Formula; Space group; System; Method; Remark; Result
Ni(CH2CHCH2)* + H* → Ni* + CH3CHCH2* on NiAl (100), Al-terminated surface; -; -; harmonic transition-state theory on RPBE//rev-vdW-DF2; a lower minimum lies just before the saddle; "log10 of the forward rate coefficient in s⁻¹ per surface site at 200 °C, for unit coverages of the reactants -1.1; log10 of the forward rate coefficient in s⁻¹ per surface site at 300 °C, for unit coverages of the reactants 1.4; log10 of the forward rate coefficient in s⁻¹ per surface site at 400 °C, for unit coverages of the reactants 3.1"
O vacancy with 2 H atoms added near the interface between amorphous Al2O3 and β-Ga2O3(-201); -; β-Ga2O3, 3.3 Å from interface 1; r²SCAN; "one site in one model; includes a wider rearrangement of the stack; its depth differs with its charge; not checked against measurements"; "total binding energy with respect to 2 isolated H atoms (positive = stable), with the charge state held at +2 5.90 eV; binding energy (positive if bound) relative to 2 free H atoms (Fermi level at mid-gap of β-Ga2O3) 5.90 eV; binding energy (positive if bound) relative to 2 free H atoms (Fermi level at the CBM of β-Ga2O3) 4.11 eV"
hafnium zirconate; Pc, #7; W-N pair (W_Hf–N_O), polar orthorhombic phase, Hf and Zr in alternate (001) planes, charge -1, spin 1, on the O site with 2 Hf and 2 Zr at a mean 2.19 Å, about C1 symmetry, nucleus: Zr with 6 O at 2.11 to 2.33 Å and 1 N at 2.18 Å, 3.35 Å from the atom with the most spin; r2SCAN on HSE06 geometries; "hardly checked against measurements for such a metal; the isotropic part is numerically unsure by about 3 MHz; the isotropic part lacks core polarization; in a test radical the isotropic part was over 25% off the all-electron value"; ⁹¹Zr isotropic hyperfine coupling constant -7.02 MHz
ZB gallium monoarsenide; -; vacancy-B pair (V_As–B_Ga), net magnetization 0 μB (q = +3), 1 μB (q = +2); HISS; "one charge is never the lowest (negative U); such barriers missed their lab check, and real ones can be far lower"; ΔE_b for hole capture, q = +2 (classical, from potential energy curves along the configuration coordinate) 0.00 eV